interstitial H near the interface of amorphous Al2O3 on SnO(001), within amorphous Al2O3, 0.4 Å off interface 1, attached to 1 O in charge state q = +1, to 1 Sn in charge state q = -1 by HISS (remark: one site in one model; one charge is only metastable; its depth differs with its charge; the same calculation in HSE06 missed its lab check) → Fermi level position above the SnO VBM where the stable charge state changes between +1 and -1 0.79 eV